CaKSrTe4Y (R3m, no. 160) was studied in r²SCAN+rVV10, where its net magnetic moment μ equals 0.00 μB per atom.